Simulation summary

We ran SevenNet-l3i5 (machine-learned potential) on L21 TiCo2Ga ((001) plane strained biaxially by +4.5%, remaining dimensions unchanged) and found that its lowest optical phonon frequency at Γ (imaginary shown as negative) is 91.43 1/cm.